Simulation summary

r2SCAN predicts that a near-interface Si dangling bond with two Si and one Ge back-bonds in the HfO2/SiO2/Si-strained Si0.5Ge0.5(001) stack (0.6 Å into the Si0.5Ge0.5 from interface 4, the lower (001) face of Si0.5Ge0.5 against SiO2, total charge 0, reaction: Si• + H2 → Si-H + H) (remark: one path at one site in one model; the released atom ends up bonded, not free; the products have a lower arrangement; the same calculation in HSE06 missed its lab check) has an E_a,rev of 0.78 eV and an energy of the final state relative to the initial state of 0.22 eV.

r2SCAN+rVV10 predicts that one HCl molecule in borophosphosilicate glass (Si28B6P4O75, B:P:Si = 3:2:14) (at one cell's lowest site, centred 3.07 Å from the nearest atom of the undisturbed glass, closest contact H to O 1.88 Å, at rest) (remark: the glass is a bond-switching model; for the intact gas, which may also react with the glass) has a highest harmonic vibrational wavenumber of the guest in the rigid glass of 2710 cm⁻¹, a 2nd highest harmonic eigenfrequency of the guest with the glass immobilised of 520 cm⁻¹, a 3rd highest harmonic vibrational wavenumber of the guest in the rigid glass of 370 cm⁻¹, a 4th highest harmonic eigenfrequency of the guest with the glass immobilised of 130 cm⁻¹, a 5th highest harmonic eigenfrequency of the guest with the glass immobilised of 110 cm⁻¹ and a 6th highest harmonic eigenfrequency of the guest with the glass immobilised of 80 cm⁻¹.

BEEF-vdW on rescaled rev-vdW-DF2 geometries predicts that Ti in place of one Si atom 2.8 Å below the Si/Ti-terminated C54-TiSi2(131) surface (axes a < b < c) (remark: the same calculation in rev-vdW-DF2 missed its lab check on pure metals) has a substitution energy of Ti for Si relative to bulk Ti and bulk Si of 0.57 eV and a segregation energy relative to the equivalent site 4.6 Å below the surface (negative if this site is favored) of -0.28 eV.

rev-vdW-DF2 predicts that Al in place of one Ir atom 0.6 Å below the Si-terminated IrSi(011) surface (axes b < a < c, Al relaxes off the site) (remark: this method missed its lab check on pure metals) has a substitution energy of Al for Ir relative to bulk Al and bulk Ir of 0.30 eV.

PBEsol ΔSCF on r2SCAN+rVV10 geometries gives a surface Ti atom (bonded to 5 N, and to Cl of the adsorbate; 0.1 Å below the adsorbate-free surface's top heavy atom; one of 3 alike) beside intact adsorbed Si(nPr)Cl3 on clean TiN(100) surface (coverage 0.86 per nm²) (remark: its lab check passed, but had no case like this; at best metastable, as a reacted form is lower; a bond of the surface opens) a Ti 2p3/2 BE shift from the substrate signal of 0.06 eV.

r2SCAN+rVV10+SOC gives CO on P's site in free-standing monolayer phosphorene (remark: such values missed their lab check) an acceptor ionization energy (0/1−) of 0.64 eV, a (0/1−) thermodynamic transition level below the conduction band edge of 0.39 eV and a CTL (0/-1) w.r.t. vacuum of -4.56 eV.

rev-vdW-DF2 gives the elementary step MoO2Cl2* + SiH3* → MoO2Cl* + SiH3Cl* on Si-terminated Mo5Si3(110) a TS Mo···Cl distance (bond cleavage) of 2.59 Å, a Cl–Si distance in the transition state, forming bond of 2.56 Å, a TS imaginary mode frequency with a frozen slab (absolute value) of 66 cm⁻¹, a q_Bader(ads) at the TS of -2.07 e and a change in forward activation energy on including zero-point energy of -0.06 eV.

r2SCAN predicts that a hydrogen–nitrogen defect pair (H_i–N_i) in aluminium nitride (AlN) (charge 0) (remark: such values missed their lab check) has a N 1s binding energy shift relative to defect-free bulk in the initial-state approximation (single atom 0.5 Å from the defect centre) of 1.24 eV, a N 1s binding energy shift relative to defect-free bulk in the initial-state approximation (single atom 1.7 Å from the defect centre) of 0.56 eV, a N 1s binding energy shift relative to defect-free bulk in the initial-state approximation (single atom 2.4 Å from the defect centre) of -0.10 eV, a N 1s binding energy shift relative to defect-free bulk in the initial-state approximation (single atom 2.5 Å from the defect centre) of -0.37 eV, an initial-state N 1s BE shift vs. pristine bulk (one atom at 2.6 Å from the defect center, lower-valued of 2 distinct environments there) of -0.07 eV and an initial-state N 1s core-level shift (CLS, binding-energy scale) from pristine bulk for one atom in the shell 2.6 Å from the defect center, higher in value of the shell's 2 site classes of 0.31 eV.

HSE06-D3(BJ)//r2SCAN+rVV10 predicts that the reaction N-MoCl4* + NH3 → N-MoCl3(NH2)* + HCl (co-reactant's ligand exchange; following N-H* + MoCl5 → N-MoCl4* + HCl; the grafted Mo is bonded to one N of the surface; one surface proton has also moved) on β-Si3N4(0001) terminated with 6.0 NH2 and 6.0 NH groups per nm² (1.50 nm² cell) (remark: not checked against measurements; other bonds change too) has a reaction energy ΔE, separated reactants → separated products of 0.71 eV, an E_rxn with the gaseous product still adsorbed, relative to the separated reactants of -0.03 eV and an energy cost of desorbing the gaseous product from the surface of 0.75 eV.

a mean-field microkinetic model on rev-vdW-DF2 (worse than guessing on published processes) predicts that thermal ALD of Ru on Ru(0001) from RuOF4, then CH3CH2OH (doses: 10 Pa for 2 s then 100 Pa for 10 s, with 5 s purges) (remark: this model missed its lab check; no growth of Ru, with solid RuO2 favoured; that may be false, as this functional puts deposition too far uphill; the outcome rests on a by-product's vapour pressure, which is very unsure) has a net Ru atom uptake per ALD cycle at 100 °C of 0.00 atoms/nm².

r2SCAN+rVV10 gives Ti(OiPr)4 adsorbed on bare InP(110) (coverage 0.51 per nm², intact) a shortest bond length between an Ti atom of the adsorbate and an P atom of the surface of 2.93 Å, a shortest bond length between an O atom of the adsorbate and an In atom of the surface of 2.28 Å, a maximum change in Ti–O bond length upon adsorption of 0.105 Å and a maximum change in C–O bond length upon adsorption of 0.047 Å.

CCSD(T)//ωB97X-D3(BJ) gives the gas-phase ion-pair formation e⁻ + PdBr2 → PdBr⁺ + Br⁻ + e⁻ (remark: not checked against measurements) a thermochemical threshold E_th(0 K) of 7.95 eV.

PBE0-D3(BJ)//ωB97X-D3(BJ) predicts that gaseous MoO(acac) (name: (acetylacetonato)oxomolybdenum) (remark: not checked against measurements) has a vertical detachment energy (VDE) of the anion of 1.02 eV.

a collision-limit estimate on PBE0-D3(BJ) predicts that the gas-phase reaction AsF → As + F (remark: not checked against measurements) has a log10 k_∞ (s⁻¹), upper bound, 200 °C of -29.7, a log10 k_∞ (s⁻¹), upper bound, 300 °C of -21.9 and a log10 k_∞ (s⁻¹), upper bound, 400 °C of -16.4.

r2SCAN gives an O atom (bonded to 2 Ga and 1 Zn at 1.82 to 1.97 Å) in amorphous phase of In-Ga-Zn-O with 2:2:1 cation stoichiometry (defect-free, quenched sample 2) (remark: such values missed their lab check; a learned potential made the glass) a ¹⁷O quadrupole coupling constant (C_Q) of 5.22 MHz and a η_Q of 0.86.

r2SCAN gives an interstitial N2 molecule in amorphous In-Zn oxide (In:Zn = 1:5) (charge 0, as an N2 molecule, with N bonded to no metal, and N bonded to In at 2.57 Å) (remark: a learned potential made the glass) a N–N bond distance of 1.094 Å, a highest harmonic vibrational frequency of the defect atoms (host fixed) of 2377 cm⁻¹ and an average Bader charge of those N atoms of -0.05 e.